compound & case & method & remark & result \\
\hline
diamond-cubic germanium & interstitial oxygen next to interstitial fluorine, lowest-energy configuration for each charge state & HSE06 & - & relaxation volume in charge state -1 with the Fermi level at the valence band maximum 16.8 Å³; relaxation volume in charge state -1 with the Fermi level at the conduction band minimum 8.6 Å³; (dE_f/dε_∥)_min over orientations, (001) biaxial strain, tension positive, q = -1, EF = E_VBM -106 meV/%; upper bound over defect orientations of the formation energy change per unit tensile biaxial strain in the (001) plane, charge -1, Fermi level at VBM -95 meV/%; lowest slope of formation energy vs. tensile strain among defect orientations, uniaxial stress along [110], charge -1, Fermi level at the valence band maximum -89 meV/%; max. dE_f/dε over orientations (uniaxial stress ∥ [110], tensile ε > 0, q = -1, EF = E_VBM) -4 meV/% \\
amorphous SiO2 with 4.1 OH/nm² & reaction O-H* + HfCl4 → O-HfCl3* + HCl (first ligand exchange), 1.45 nm² supercell & transition-state theory on r2SCAN+rVV10 & this method missed its lab check on barriers; one patch of a glass that a learned potential made; the products lie above the transition state; the reference surface relaxed to a lower form & log10 of the rate coefficient in s⁻¹ for crossing the barrier out of the adsorbed state at 100 °C 6.1; log10 of the rate coefficient in s⁻¹ for crossing the barrier out of the adsorbed state at 200 °C 7.4; log10 of the rate coefficient in s⁻¹ for crossing the barrier out of the adsorbed state at 300 °C 8.3; log10 of the rate coefficient in s⁻¹ for crossing the barrier out of the adsorbed state at 400 °C 8.9 \\
W single atom + V_Se(top) + V_Se(bottom), same column, in free-standing 1H-MoSe2 monolayer & - & r2SCAN+rVV10 & this method missed its lab check & binding energy at the most stable site, relative to the free atom (positive = bound) 5.49 eV; ΔETS for atom permeation, referenced to the gas-phase atom -3.14 eV; most favourable site energy per W atom relative to bulk W 2.87 eV; ETS for penetration vs. bulk W 5.22 eV; energy at the most stable site relative to an adatom on the pristine sheet -3.91 eV; energy at the through-sheet saddle point with respect to an adatom on the defect-free sheet -1.55 eV \\
amorphous InGaZnO4 generated with a cooling rate of 3 K/ps & Ga atom (neighbours O at 1.79, 1.85, 1.89 and 1.92 Å; nearest metal Zn at 2.82 Å; 4.07 Å from the defect) at an O vacancy holding one H (charge 0; as H on metal; the missing O was bonded to 1 In, 1 Ga and 1 Zn; nearest metals Zn at 1.7 Å, In at 2.0 Å, Ga at 2.4 Å, Ga at 3.4 Å and Ga at 3.6 Å) & HSE06 on r2SCAN geometries & a learned potential made the glass; this form is never the stable one in HSE06 & s-channel spin population in the atom's projector augmented-wave sphere 0.002 electrons; on-site p spin magnetisation within the PAW radius 0.002 electrons; on-site d spin population (PAW sphere) 0.001 electrons \\